Calculated properties

Q: What does PET-OMat-S (machine-learned potential) give for ScPt6Al intermetallic (P4/mmm)?
A: The bulk modulus is 203 GPa.

Experiment gives CoAl (CsCl type, Pm-3m) a bulk modulus of 162 GPa.
Task: estimate the DFT-PBEsol result for cobalt aluminide (CoAl) (R-3m).
Answer: bulk modulus 194 GPa